Computed values

Calculations on hexagonal Mn5Si3 (P63/mcm) with PBE yield a net magnetic moment of 1.42 μB/atom.
With PBE, we obtain for trigonal Co3PdPt2 (P3m1) a net magnetic moment of 1.06 μB/atom.
Calculations on triclinic KMnO4Si (P1) with r2SCAN yield a net magnetic moment of 0.57 μB/atom.
With PBE, we obtain for RuRhCo2 (C2/m) (+1% biaxial strain in the (100) plane) a net magnetic moment of 0.79 μB/atom.
Calculations on MnRhNiSn (F-43m) with LDA yield a net magnetic moment of 1.03 μB/atom. In experiments on MnRhNiSn (L2_1 Heusler, Fm-3m), the saturation moment per atom is 1.01 μB.
Calculations on Cu3Au-type MnNi3 (-1.5% isotropic strain within the (001) plane) with PBE yield a net magnetic moment of 1.22 μB/atom. Measurements on unstrained Ni0.75Mn0.25 (Pm-3m) find a saturation moment per atom of 1.02 μB (atomically ordered).
Calculations on monoclinic Fe5O8Tl (C2/m) with PBE+U yield a net magnetic moment of 0.50 μB/atom.
Calculations on tetragonal MnSiY (P4/nmm) with PBE yield a net magnetic moment of 0.61 μB/atom.
With revTPSS, we obtain for cubic CoHfSi (F-43m) a net magnetic moment of 0.32 μB/atom.
Calculations on CeTi2Ga2Sb (P4mm) (at 2 GPa) with PBEsol yield a net magnetic moment of 0.12 μB/atom.
With LDA, we obtain for tetragonal FeMn3Ni12 (P4/mmm) (+1.5% isotropic strain within the (001) plane) a net magnetic moment of 1.05 μB/atom.
With LDA, we obtain for Ge2VSbS5 (P3m1) a net magnetic moment of 0.22 μB/atom.